| crystal | symmetry | case | theory | remark | magnetic moment [μB per atom] | measured |
|---|---|---|---|---|---|---|
| VSn₂ | P6₄22 | - | PW91 | - | 0.3 | - |
| monostrontium ruthenate (SrRuO₃) | I4/mcm | -2.4% biaxial strain parallel to (001), zero out-of-plane strain | PW91 | - | 0.3 | unstrained SrRuO3 (orthorhombic perovskite, Pnma): saturation moment per atom = 0.28 μB |
| CdI2-type VCl2 | P-3m1 | - | PBEsol | not the ground state | 1.0 | - |
| AlInMnNi | P4/mmm | +3% biaxial strain parallel to (001), zero out-of-plane strain | WC | - | 0.7 | - |